{"compound": "amorphous InGaZnO4", "system": "Zn atom (with a share of the trapped electrons; neighbours O at 1.96, 1.97 and 1.97 Å; nearest metal In at 2.73 Å; 2.45 Å from the defect) at interstitial H (charge -1; as a hydroxyl; nearest metals Zn at 2.4 Å, Zn at 2.6 Å, In at 2.8 Å, In at 2.8 Å and In at 2.9 Å)", "method": "r2SCAN meta-GGA", "remark": "a learned potential made the glass; it may ionize in a larger cell; metals trap two of the electrons, and in HSE06 such forms are almost never as stable as charge +1", "increase in s-electron count within the atomic sphere relative to the same atom without the defect": 0.06}
{"compound": "amorphous indium gallium zinc oxide with an atomic ratio of In:Ga:Zn = 10:1:1", "system": "In atom (with a share of the trapped electrons; neighbours O at 2.11, 2.23, 2.25 and 2.27 Å; nearest metal In at 2.83 Å; 3.62 Å from the defect) at interstitial H (charge -1; as a hydroxyl; nearest metals Ga at 2.4 Å, In at 2.8 Å, In at 3.0 Å, In at 3.1 Å and In at 3.1 Å)", "method": "r2SCAN meta-GGA", "remark": "a learned potential made the glass; metals trap two of the electrons, and in HSE06 such forms are almost never as stable as charge +1; includes a lasting rearrangement of the glass", "increase in s-electron count within the atomic sphere relative to the same atom without the defect": 0.11}
{"compound": "amorphous gallium-zinc oxide (1:2 Ga:Zn)", "system": "Ga atom (with a share of the trapped electrons; neighbours O at 1.90, 2.01 and 2.06 Å; nearest metal Zn at 2.57 Å; 1.47 Å from the defect) at an O vacancy (charge 0; the missing O was bonded to 1 Ga and 2 Zn; nearest metals Ga at 1.5 Å, Zn at 1.6 Å, Zn at 2.0 Å, Ga at 3.1 Å and Zn at 3.6 Å)", "method": "r2SCAN meta-GGA", "remark": "a learned potential made the glass", "increase in s-electron count within the atomic sphere relative to the same atom without the defect": 0.12}
{"compound": "amorphous In-Ga oxide (In:Ga = 3:1)", "system": "In atom (with a share of the trapped electrons; neighbours O at 2.09, 2.10, 2.13 and 2.37 Å; nearest metal In at 2.98 Å; 3.73 Å from the defect) at interstitial H (charge -1; as a hydroxyl; nearest metals In at 2.6 Å, In at 2.8 Å, In at 2.8 Å, In at 2.9 Å and Ga at 3.0 Å)", "method": "r2SCAN meta-GGA", "remark": "a learned potential made the glass; the structure isn't a minimum in HSE06; it may ionize in a larger cell; metals trap two of the electrons, and in HSE06 such forms are almost never as stable as charge +1; includes a lasting rearrangement of the glass", "increase in s-electron count within the atomic sphere relative to the same atom without the defect": 0.08}
{"compound": "amorphous In-Ga-Zn oxide (In:Ga:Zn = 1:3:2)", "system": "Ga atom (with a share of the trapped electrons; neighbours O at 1.87, 1.89 and 1.95 Å; nearest metal Zn at 2.57 Å; 1.38 Å from the defect) at an O vacancy (charge 0; the missing O was bonded to 1 In, 1 Ga and 2 Zn; nearest metals Ga at 1.4 Å, Zn at 1.4 Å, In at 2.5 Å, Zn at 2.7 Å and Zn at 3.4 Å)", "method": "r2SCAN meta-GGA", "remark": "a learned potential made the glass", "increase in s-electron count within the atomic sphere relative to the same atom without the defect": 0.11}
{"compound": "amorphous gallium-zinc oxide (1:1 Ga:Zn)", "system": "Zn atom (with a share of the trapped electrons; neighbours O at 1.98, 2.00 and 2.00 Å; nearest metal Ga at 2.33 Å; 4.2 Å from the defect) at interstitial H (charge -1; as a hydroxyl; nearest metals Zn at 2.3 Å, Ga at 2.3 Å, Ga at 2.5 Å, Ga at 3.2 Å and Zn at 3.3 Å)", "method": "r2SCAN meta-GGA", "remark": "a learned potential made the glass; it may ionize in a larger cell; metals trap two of the electrons, and in HSE06 such forms are almost never as stable as charge +1; includes a lasting rearrangement of the glass", "increase in s-electron count within the atomic sphere relative to the same atom without the defect": 0.10}
{"compound": "amorphous indium gallium zinc oxide with an atomic ratio of In:Ga:Zn = 2:1:1", "system": "In atom (with a share of the trapped electrons; neighbours O at 2.08, 2.23, 2.24 and 2.28 Å; nearest metal In at 2.78 Å; 2.01 Å from the defect) at an O vacancy holding one H (charge -1; as H on metal; the missing O was bonded to 3 In and 1 Zn; nearest metals In at 2.0 Å, In at 2.1 Å, Zn at 2.3 Å, In at 2.5 Å and Zn at 3.3 Å)", "method": "r2SCAN meta-GGA", "remark": "a learned potential made the glass; it may ionize in a larger cell; metals trap two of the electrons, and in HSE06 such forms are almost never as stable as charge +1; includes a lasting rearrangement of the glass", "increase in s-electron count within the atomic sphere relative to the same atom without the defect": 0.12}
{"compound": "amorphous In2O3", "system": "In atom (with a share of the trapped electrons; neighbours O at 2.12, 2.15, 2.28, 2.28 and 2.44 Å; nearest metal In at 3.09 Å; 2.09 Å from the defect) at an O vacancy (charge 0; the missing O was bonded to 3 In; nearest metals In at 1.7 Å, In at 2.1 Å, In at 2.3 Å, In at 3.3 Å and In at 4.0 Å)", "method": "r2SCAN meta-GGA", "remark": "a learned potential made the glass; the structure isn't a minimum in HSE06; it may ionize in a larger cell", "increase in s-electron count within the atomic sphere relative to the same atom without the defect": 0.05}
{"compound": "amorphous In-Ga-Zn oxide (In:Ga:Zn = 4:1:1)", "system": "In atom (with a share of the trapped electrons; neighbours O at 2.04, 2.14, 2.17 and 2.21 Å; nearest metal In at 3.14 Å; 1.96 Å from the defect) at an O vacancy (charge 0; the missing O was bonded to 4 In; nearest metals In at 1.6 Å, In at 2.0 Å, In at 2.2 Å, In at 2.6 Å and Ga at 3.7 Å)", "method": "r2SCAN meta-GGA", "remark": "a learned potential made the glass; it may ionize in a larger cell", "increase in s-electron count within the atomic sphere relative to the same atom without the defect": 0.06}
{"compound": "amorphous indium gallium zinc oxide with an atomic ratio of In:Ga:Zn = 5:1:6", "system": "In atom (with a share of the trapped electrons; neighbours O at 2.20, 2.23 and 2.25 Å; nearest metal Zn at 2.72 Å; 1.54 Å from the defect) at an O vacancy (charge 0; the missing O was bonded to 3 In and 1 Zn; nearest metals In at 1.5 Å, Zn at 1.8 Å, In at 2.3 Å, In at 2.9 Å and Zn at 3.3 Å)", "method": "r2SCAN meta-GGA", "remark": "a learned potential made the glass", "increase in s-electron count within the atomic sphere relative to the same atom without the defect": 0.21}
{"compound": "amorphous In-Zn oxide (In:Zn = 1:1)", "system": "In atom (with a share of the trapped electrons; neighbours O at 2.05, 2.19 and 2.21 Å; nearest metal Zn at 2.64 Å; 4.04 Å from the defect) at interstitial H (charge -1; as a hydroxyl; nearest metals Zn at 2.4 Å, Zn at 2.6 Å, Zn at 2.7 Å, Zn at 2.7 Å and Zn at 2.9 Å)", "method": "r2SCAN meta-GGA", "remark": "a learned potential made the glass; it may ionize in a larger cell; metals trap two of the electrons, and in HSE06 such forms are almost never as stable as charge +1; includes a lasting rearrangement of the glass", "increase in s-electron count within the atomic sphere relative to the same atom without the defect": 0.19}
{"compound": "Ga2O3 in the amorphous state", "system": "Ga atom (with a share of the trapped electrons; neighbours O at 1.90, 1.95 and 2.06 Å; nearest metal Ga at 2.63 Å; 1.64 Å from the defect) at an O vacancy (charge 0; the missing O was bonded to 2 Ga; nearest metals Ga at 1.3 Å, Ga at 1.6 Å, Ga at 3.0 Å, Ga at 3.5 Å and Ga at 3.7 Å)", "method": "r2SCAN meta-GGA", "remark": "a learned potential made the glass; includes a lasting rearrangement of the glass", "increase in s-electron count within the atomic sphere relative to the same atom without the defect": 0.09}
{"compound": "amorphous In-Ga oxide (In:Ga = 2:1)", "system": "In atom (with a share of the trapped electrons; neighbours O at 2.16, 2.16, 2.22 and 2.24 Å; nearest metal Ga at 2.92 Å; 2.13 Å from the defect) at an O vacancy (charge 0; the missing O was bonded to 1 In and 2 Ga; nearest metals Ga at 2.0 Å, In at 2.1 Å, Ga at 2.3 Å, In at 2.4 Å and In at 3.2 Å)", "method": "r2SCAN meta-GGA", "remark": "a learned potential made the glass", "increase in s-electron count within the atomic sphere relative to the same atom without the defect": 0.07}
{"compound": "amorphous In-Zn oxide (In:Zn = 1:5)", "system": "In atom (with a share of the trapped electrons; neighbours O at 2.17, 2.22 and 2.27 Å; nearest metal Zn at 2.80 Å; 4.38 Å from the defect) at interstitial H (charge -1; as a hydroxyl; nearest metals Zn at 2.4 Å, Zn at 2.4 Å, Zn at 2.6 Å, Zn at 2.8 Å and Zn at 2.9 Å)", "method": "r2SCAN meta-GGA", "remark": "a learned potential made the glass; it may ionize in a larger cell; metals trap two of the electrons, and in HSE06 such forms are almost never as stable as charge +1; includes a lasting rearrangement of the glass", "increase in s-electron count within the atomic sphere relative to the same atom without the defect": 0.22}
{"compound": "amorphous indium-zinc oxide (5:1 In:Zn)", "system": "In atom (with a share of the trapped electrons; neighbours O at 2.04, 2.06, 2.08 and 2.13 Å; nearest metal In at 3.02 Å; 2.73 Å from the defect) at an O vacancy (charge 0; the missing O was bonded to 3 In and 1 Zn; nearest metals In at 1.8 Å, Zn at 2.4 Å, In at 2.6 Å, In at 2.7 Å and In at 3.0 Å)", "method": "r2SCAN meta-GGA", "remark": "a learned potential made the glass; it may ionize in a larger cell", "increase in s-electron count within the atomic sphere relative to the same atom without the defect": 0.05}
{"compound": "amorphous In-Ga-Zn oxide (In:Ga:Zn = 3:1:1)", "system": "Ga atom (with a share of the trapped electrons; neighbours O at 1.85, 1.87 and 1.98 Å; nearest metal In at 2.67 Å; 4.91 Å from the defect) at an O vacancy holding one H (charge -1; as H on metal; the missing O was bonded to 3 In and 1 Ga; nearest metals Ga at 1.7 Å, In at 2.4 Å, In at 2.6 Å, In at 2.9 Å and In at 3.4 Å)", "method": "r2SCAN meta-GGA", "remark": "a learned potential made the glass; it may ionize in a larger cell; metals trap two of the electrons, and in HSE06 such forms are almost never as stable as charge +1; includes a lasting rearrangement of the glass", "increase in s-electron count within the atomic sphere relative to the same atom without the defect": 0.12}
{"compound": "amorphous indium-gallium oxide (1:5 In:Ga)", "system": "In atom (with a share of the trapped electrons; neighbours O at 2.09, 2.21, 2.27 and 2.51 Å; nearest metal In at 2.77 Å; 4.6 Å from the defect) at interstitial H (charge -1; as a hydroxyl; nearest metals Ga at 2.4 Å, Ga at 2.7 Å, In at 2.7 Å, Ga at 2.9 Å and Ga at 3.6 Å)", "method": "r2SCAN meta-GGA", "remark": "a learned potential made the glass; metals trap two of the electrons, and in HSE06 such forms are almost never as stable as charge +1; includes a lasting rearrangement of the glass", "increase in s-electron count within the atomic sphere relative to the same atom without the defect": 0.13}
{"compound": "amorphous indium-zinc oxide (2:1 In:Zn)", "system": "In atom (with a share of the trapped electrons; neighbours O at 2.08, 2.13 and 2.13 Å; nearest metal In at 2.71 Å; 3.49 Å from the defect) at interstitial H (charge -1; as a hydroxyl; nearest metals Zn at 2.2 Å, In at 2.6 Å, Zn at 2.9 Å, In at 3.1 Å and In at 3.1 Å)", "method": "r2SCAN meta-GGA", "remark": "a learned potential made the glass; the structure isn't a minimum in HSE06; it may ionize in a larger cell; metals trap two of the electrons, and in HSE06 such forms are almost never as stable as charge +1; includes a lasting rearrangement of the glass", "increase in s-electron count within the atomic sphere relative to the same atom without the defect": 0.10}
{"compound": "amorphous indium gallium zinc oxide with an atomic ratio of In:Ga:Zn = 1:3:6", "system": "In atom (with a share of the trapped electrons; neighbours O at 2.09, 2.18, 2.32, 2.57 and 2.61 Å; nearest metal Zn at 2.78 Å; 1.91 Å from the defect) at an O vacancy (charge 0; the missing O was bonded to 1 In and 2 Zn; nearest metals Zn at 1.6 Å, Zn at 1.7 Å, In at 1.9 Å, Zn at 3.0 Å and Zn at 3.0 Å)", "method": "r2SCAN meta-GGA", "remark": "a learned potential made the glass", "increase in s-electron count within the atomic sphere relative to the same atom without the defect": 0.08}
{"compound": "amorphous gallium-zinc oxide (1:5 Ga:Zn)", "system": "Zn atom (with a share of the trapped electrons; neighbours O at 1.95, 1.98 and 2.37 Å; nearest metal Zn at 2.41 Å; 2.38 Å from the defect) at interstitial H (charge -1; as a hydroxyl; nearest metals Zn at 2.4 Å, Zn at 2.4 Å, Zn at 2.6 Å, Zn at 2.6 Å and Zn at 2.7 Å)", "method": "r2SCAN meta-GGA", "remark": "a learned potential made the glass; metals trap two of the electrons, and in HSE06 such forms are almost never as stable as charge +1; includes a lasting rearrangement of the glass", "increase in s-electron count within the atomic sphere relative to the same atom without the defect": 0.10}
{"compound": "amorphous gallium-zinc oxide (5:1 Ga:Zn)", "system": "Ga atom (with a share of the trapped electrons; neighbours O at 1.90, 1.92 and 1.99 Å; nearest metal Ga at 2.48 Å; 3.2 Å from the defect) at interstitial H (charge -1; as a hydroxyl; nearest metals Ga at 2.6 Å, Zn at 2.7 Å, Ga at 3.1 Å, Ga at 3.2 Å and Ga at 3.3 Å)", "method": "r2SCAN meta-GGA", "remark": "a learned potential made the glass; metals trap two of the electrons, and in HSE06 such forms are almost never as stable as charge +1; includes a lasting rearrangement of the glass", "increase in s-electron count within the atomic sphere relative to the same atom without the defect": 0.10}
{"compound": "amorphous indium gallium zinc oxide with an atomic ratio of In:Ga:Zn = 1:1:4", "system": "Zn atom (with a share of the trapped electrons; neighbours O at 1.96 and 1.97 Å; nearest metal Zn at 2.42 Å; 1.66 Å from the defect) at an O vacancy holding one H (charge -1; as H on metal; the missing O was bonded to 4 Zn; nearest metals Zn at 1.5 Å, Zn at 1.7 Å, In at 2.1 Å, Zn at 2.7 Å and Zn at 3.3 Å)", "method": "r2SCAN meta-GGA", "remark": "a learned potential made the glass; it may ionize in a larger cell; metals trap two of the electrons, and in HSE06 such forms are almost never as stable as charge +1", "increase in s-electron count within the atomic sphere relative to the same atom without the defect": 0.16}
{"compound": "amorphous indium gallium zinc oxide with an atomic ratio of In:Ga:Zn = 2:1:2", "system": "In atom (with a share of the trapped electrons; neighbours O at 2.10, 2.23, 2.36 and 2.37 Å; nearest metal Zn at 2.81 Å; 5.36 Å from the defect) at interstitial H (charge -1; as a hydroxyl; nearest metals Ga at 2.5 Å, Ga at 2.6 Å, Zn at 2.7 Å, Zn at 2.7 Å and Zn at 3.0 Å)", "method": "r2SCAN meta-GGA", "remark": "a learned potential made the glass; it may ionize in a larger cell; metals trap two of the electrons, and in HSE06 such forms are almost never as stable as charge +1; includes a lasting rearrangement of the glass", "increase in s-electron count within the atomic sphere relative to the same atom without the defect": 0.18}
{"compound": "amorphous In-Ga-Zn oxide (In:Ga:Zn = 4:2:3)", "system": "In atom (with a share of the trapped electrons; neighbours O at 2.17, 2.20, 2.26 and 2.28 Å; nearest metal In at 3.18 Å; 5.02 Å from the defect) at interstitial H (charge -1; as a hydroxyl; nearest metals Zn at 2.5 Å, In at 2.7 Å, In at 2.7 Å, In at 2.9 Å and Ga at 3.1 Å)", "method": "r2SCAN meta-GGA", "remark": "a learned potential made the glass; it may ionize in a larger cell; metals trap two of the electrons, and in HSE06 such forms are almost never as stable as charge +1", "increase in s-electron count within the atomic sphere relative to the same atom without the defect": 0.12}
{"compound": "amorphous In-Ga-Zn oxide (In:Ga:Zn = 3:1:2)", "system": "In atom (with a share of the trapped electrons; neighbours O at 2.03, 2.17 and 2.17 Å; nearest metal In at 2.67 Å; 4.28 Å from the defect) at interstitial H (charge -1; as a hydroxyl; nearest metals Zn at 2.5 Å, Ga at 2.6 Å, Zn at 2.6 Å, Zn at 2.6 Å and In at 2.7 Å)", "method": "r2SCAN meta-GGA", "remark": "a learned potential made the glass; it may ionize in a larger cell; metals trap two of the electrons, and in HSE06 such forms are almost never as stable as charge +1; includes a lasting rearrangement of the glass", "increase in s-electron count within the atomic sphere relative to the same atom without the defect": 0.18}
{"compound": "amorphous indium-gallium oxide (1:2 In:Ga)", "system": "In atom (with a share of the trapped electrons; neighbours O at 2.32, 2.33, 2.38, 2.43 and 2.61 Å; nearest metal In at 3.11 Å; 3.54 Å from the defect) at interstitial H (charge -1; as a hydroxyl; nearest metals Ga at 2.5 Å, In at 2.6 Å, Ga at 2.7 Å, In at 2.7 Å and In at 3.5 Å)", "method": "r2SCAN meta-GGA", "remark": "a learned potential made the glass; metals trap two of the electrons, and in HSE06 such forms are almost never as stable as charge +1; includes a lasting rearrangement of the glass", "increase in s-electron count within the atomic sphere relative to the same atom without the defect": 0.23}
{"compound": "amorphous indium-gallium oxide (1:1 In:Ga)", "system": "In atom (with a share of the trapped electrons; neighbours O at 2.13, 2.14, 2.16, 2.31 and 2.61 Å; nearest metal In at 2.96 Å; 3.09 Å from the defect) at interstitial H (charge -1; as a hydroxyl; nearest metals In at 2.4 Å, In at 2.5 Å, Ga at 2.8 Å, In at 2.9 Å and In at 3.0 Å)", "method": "r2SCAN meta-GGA", "remark": "a learned potential made the glass; it may ionize in a larger cell; metals trap two of the electrons, and in HSE06 such forms are almost never as stable as charge +1; includes a lasting rearrangement of the glass", "increase in s-electron count within the atomic sphere relative to the same atom without the defect": 0.07}
{"compound": "amorphous indium gallium zinc oxide with an atomic ratio of In:Ga:Zn = 5:1:3", "system": "Zn atom (with a share of the trapped electrons; neighbours O at 2.03, 2.03 and 2.07 Å; nearest metal In at 2.62 Å; 2.39 Å from the defect) at interstitial H (charge -1; as a hydroxyl; nearest metals Zn at 2.4 Å, In at 2.6 Å, Zn at 2.6 Å, In at 2.7 Å and Zn at 2.9 Å)", "method": "r2SCAN meta-GGA", "remark": "a learned potential made the glass; it may ionize in a larger cell; metals trap two of the electrons, and in HSE06 such forms are almost never as stable as charge +1; includes a lasting rearrangement of the glass", "increase in s-electron count within the atomic sphere relative to the same atom without the defect": 0.09}
{"compound": "amorphous indium gallium zinc oxide with an atomic ratio of In:Ga:Zn = 1:1:2", "system": "In atom (with a share of the trapped electrons; neighbours O at 2.12, 2.35 and 2.44 Å; nearest metal Zn at 2.85 Å; 2.89 Å from the defect) at interstitial H (charge -1; as a hydroxyl; nearest metals Zn at 2.3 Å, Zn at 2.5 Å, Zn at 2.6 Å, In at 2.9 Å and Zn at 2.9 Å)", "method": "r2SCAN meta-GGA", "remark": "a learned potential made the glass; it may ionize in a larger cell; metals trap two of the electrons, and in HSE06 such forms are almost never as stable as charge +1; includes a lasting rearrangement of the glass", "increase in s-electron count within the atomic sphere relative to the same atom without the defect": 0.30}